tetragonal SrTiO3, titanium-site vacancy, charge -1, spin 1/2, about C1 symmetry, nucleus: Sr with 12 O at 2.49 to 2.90 Å, 2.49 Å from the atom with the most spin by PBEsol on HSE06 geometries (remark: this charge is never the stable one; the state is in doubt; some of the distortion may be the host's own; the isotropic part lacks core polarization) => isotropic ⁸⁷Sr hyperfine coupling a -0.25 MHz, axial ⁸⁷Sr hyperfine coupling b (A∥ = a + 2b) -0.38 MHz
GaMe3/W(110) (bare surface), molecular adsorption, coverage 0.88 nm⁻² by rev-vdW-DF2 (remark: the same calculation in r2SCAN+rVV10 missed its lab check; at best metastable, as a reacted form is lower in r2SCAN+rVV10) => adsorption energy (negative if bound) -1.68 eV